Crystal & Space group & Case & Theory & Remark & Result \\
\hline
monoclinic ZrO2 & P21/c & interstitial O, net spin 0 μB at charge +2 and 1 μB at charge +1 & r²SCAN + one-dimensional multiphonon theory with HSE06 coupling & one charge is never the lowest (negative U); the host also self-traps holes; such values missed their lab check badly, and real capture can be far faster & σp (direct multiphonon, 300 K, q = +1) 1.9e-21 cm² \\
4H-silicon carbide & P63mc, #186 & gallium-for-silicon substitution complexed with a vanadium-for-silicon substitution, at the h site of Si and the k site of Si, spin moment 1 μB in charge state -1 and 2 μB in charge state -2 & DD-r²SCAN + one-dimensional multiphonon theory with HSE06 coupling & the pair isn't bound at some charges; such values missed their lab check badly, and real capture can be far faster & σn (direct multiphonon, 300 K, q = -1) 6.5e-19 cm² \\
beta-gallia & - & vacancy on the gallium sublattice complexed with interstitial hydrogen (V_Ga–H_i), 4-fold O-coordinated Ga site, mean distance 1.84 Å, total magnetic moment 2 μB for q = +2 and 1 μB for q = +1 & HSE06 + one-dimensional multiphonon theory & the same atoms are lower as another defect; the carrier changes its orbital on the way; one vibration describes it poorly; the host also self-traps holes; from an extrapolated curve; the repulsion is overstated; such values missed their lab check badly, and real capture can be far faster & σp (direct multiphonon, 300 K, q = +1) 1.4e-20 cm²; σp (direct multiphonon, 150 K, q = +1) 1.9e-22 cm²; σp (direct multiphonon, 450 K, q = +1) 1.1e-19 cm²; direct multiphonon rate coefficient for hole capture at T = 300 K into the defect with initial charge q = +1 8.5e-14 cm³/s; apparent activation energy Eσ for hole capture at charge +1, from the cross-section near 300 K 0.14 eV \\
monoclinic hafnium dioxide & - & vacancy on the oxygen sublattice complexed with interstitial hydrogen (V_O–H_i), 3-fold Hf-coordinated O site, mean distance 2.08 Å, total magnetic moment 1 μB for q = +2 and 0 μB for q = +1, metastable configuration for q = +2 & DD-r²SCAN + one-dimensional multiphonon theory with HSE06 coupling & one charge is never the lowest (negative U); the pair isn't bound at some charges; the carrier changes its orbital on the way; the host also self-traps holes; from an extrapolated curve; such values missed their lab check badly, and real capture can be far faster & σp (direct multiphonon, 300 K, q = +1) 1.5e-17 cm² \\
IGZO (InGaZnO4) & P2/m, #10 & magnesium-for-zinc substitution complexed with a nitrogen-for-oxygen substitution (Mg_Zn–N_O), cations ordered, O site, first shell of 2 Ga + 2 Zn with mean distance 2.03 Å, m_tot = 1 μB at q = +2 and 0 μB at q = +1, metastable (not lowest-energy) state at q = +2 & HSE06 + one-dimensional multiphonon theory & one charge is never the lowest (negative U); the pair isn't bound at some charges; such values missed their lab check badly, and real capture can be far faster & σp (direct multiphonon, 300 K, q = +1) 1.8e-18 cm²; σp (direct multiphonon, 150 K, q = +1) 1.6e-19 cm²; σp (direct multiphonon, 450 K, q = +1) 5.3e-18 cm²; direct multiphonon rate coefficient for hole capture at T = 300 K into the defect with initial charge q = +1 1.5e-11 cm³/s; apparent activation energy Eσ for hole capture at charge +1, from the cross-section near 300 K 0.08 eV \\
diamond (carbon) & - & oxygen-vacancy complex (O_C–V_C), total magnetic moment 0 μB for q = +2 and 1 μB for q = +1 & HSE06 + one-dimensional multiphonon theory & may be a broken-symmetry spin state; such values missed their lab check badly, and real capture can be far faster & σp (direct multiphonon, 300 K, q = +1) 2.4e-19 cm²; σp (direct multiphonon, 150 K, q = +1) 2.8e-20 cm²; σp (direct multiphonon, 450 K, q = +1) 6.6e-19 cm²; direct multiphonon rate coefficient for hole capture at T = 300 K into the defect with initial charge q = +1 3.6e-12 cm³/s; apparent activation energy Eσ for hole capture at charge +1, from the cross-section near 300 K 0.07 eV \\
germanium (Ge) & - & arsenic on a lattice site complexed with phosphorus on a lattice site (As_Ge–P_Ge), total spin moment of 1 μB in the +1 charge state and 0 μB in the 0 charge state, with a metastable structure in the 0 charge state & HSE06 + one-dimensional multiphonon theory & the pair isn't bound at some charges; such values missed their lab check badly, and real capture can be far faster & σp (direct multiphonon, 300 K, q = 0) 5e-16 cm²; σp (direct multiphonon, 150 K, q = 0) 7.7e-17 cm²; σp (direct multiphonon, 450 K, q = 0) 9.7e-16 cm²; direct multiphonon rate coefficient for hole capture at T = 300 K into the defect with initial charge q = 0 9.4e-09 cm³/s; apparent activation energy Eσ for hole capture at charge 0, from the cross-section near 300 K 0.05 eV \\
sinoite (disilicon dinitride oxide) & - & bismuth-for-silicon substitution (Bi_Si), total magnetic moment 0 μB for q = -1 and 1 μB for q = -2 & HISS + one-dimensional multiphonon theory with HSE06 coupling & it has rearranged away from the named sites; one charge is never the lowest (negative U); such values missed their lab check badly, and real capture can be far faster & σn (direct multiphonon, 300 K, q = -1) 2e-20 cm² \\
beta-Si3N4 & P63/m & Hf on Si's site next to a vacancy of N, on the N site with 3 Si neighbours at a mean 1.74 Å, net spin 1 μB at charge -2 and 0 μB at charge -3 & r²SCAN + one-dimensional multiphonon theory with HSE06 coupling & the repulsion is overstated; such values missed their lab check badly, and real capture can be far faster & σn (direct multiphonon, 300 K, q = -2) 2.9e-22 cm² \\
gallium(III) arsenide (GaAs) & - & fluorine-for-arsenic substitution (F_As), total magnetic moment 0 μB for q = +2 and 1 μB for q = +1 & r²SCAN + one-dimensional multiphonon theory with HSE06 coupling & one charge is never the lowest (negative U); such values missed their lab check badly, and real capture can be far faster & σp (direct multiphonon, 300 K, q = +1) 6.6e-16 cm² \\
zinc(II) oxide (ZnO) & - & gallium-for-zinc substitution complexed with a vacancy on the zinc sublattice (Ga_Zn–V_Zn), total magnetic moment 1 μB for q = 0 and 0 μB for q = -1 & HSE06 + one-dimensional multiphonon theory & from an extrapolated curve; near or past the s-wave limit, so it only shows fast capture; depends on where the coupling is taken; such values missed their lab check badly, and real capture can be far faster & σp (direct multiphonon, 300 K, q = -1) 4.4e-13 cm²; σp (direct multiphonon, 150 K, q = -1) 7.4e-13 cm²; σp (direct multiphonon, 450 K, q = -1) 3.5e-13 cm²; direct multiphonon rate coefficient for hole capture at T = 300 K into the defect with initial charge q = -1 3.9e-06 cm³/s; apparent activation energy Eσ for hole capture at charge -1, from the cross-section near 300 K -0.02 eV \\
zinc(II) selenide (ZnSe) & - & vacancy on the selenium sublattice (V_Se), total magnetic moment 1 μB for q = +1 and 0 μB for q = 0 & DD-r²SCAN + one-dimensional multiphonon theory with HSE06 coupling & one charge is never the lowest (negative U); one vibration describes it poorly; from an extrapolated curve; other routes probably dominate; such values missed their lab check badly, and real capture can be far faster & σp (direct multiphonon, 300 K, q = 0) 3.1e-15 cm² \\
aluminum nitride (AlN) & - & silicon-for-aluminum substitution complexed with a vacancy on the nitrogen sublattice (Si_Al–V_N), total spin moment of 1 μB in the -1 charge state and 0 μB in the -2 charge state, with a metastable structure in the -2 charge state & DD-r²SCAN + one-dimensional multiphonon theory with HSE06 coupling & one charge is never the lowest (negative U); a lower electronic state was found; depends on where the coupling is taken; such values missed their lab check badly, and real capture can be far faster & σn (direct multiphonon, 300 K, q = -1) 9.6e-20 cm² \\
α-aluminium oxide & - & magnesium-for-aluminum substitution complexed with a vacancy on the oxygen sublattice (Mg_Al–V_O), total magnetic moment 1 μB for q = 0 and 0 μB for q = -1 & r²SCAN + one-dimensional multiphonon theory with HSE06 coupling & such values missed their lab check badly, and real capture can be far faster & σn (direct multiphonon, 300 K, q = 0) 7.7e-18 cm² \\
silicon (Si) & - & aluminum on a lattice site complexed with interstitial carbon (Al_Si–C_i), total spin moment of 0 μB in the +1 charge state and 1 μB in the 0 charge state, with a metastable structure in the 0 charge state & r²SCAN + one-dimensional multiphonon theory with HSE06 coupling & it has rearranged away from the named sites; the same atoms are lower as another defect; from an extrapolated curve; other routes probably dominate; such values missed their lab check badly, and real capture can be far faster & σn (direct multiphonon, 300 K, q = +1) 3.1e-22 cm² \\
ordered Hf0.5Zr0.5O2 & Pc, #7 & sulfur-for-oxygen substitution (S_O), O site, CN = 2 Hf + 1 Zr, ⟨d⟩ = 2.11 Å, M = 1 μB (q = +3) and 0 μB (q = +2), metastable geometry for q = +3 & HSE06 + one-dimensional multiphonon theory & one charge is never the lowest (negative U); the host also self-traps holes; such values missed their lab check badly, and real capture can be far faster & σp (direct multiphonon, 300 K, q = +2) 2.7e-19 cm²; σp (direct multiphonon, 150 K, q = +2) 1.6e-20 cm²; σp (direct multiphonon, 450 K, q = +2) 1.1e-18 cm²; direct multiphonon rate coefficient for hole capture at T = 300 K into the defect with initial charge q = +2 2e-12 cm³/s; apparent activation energy Eσ for hole capture at charge +2, from the cross-section near 300 K 0.10 eV \\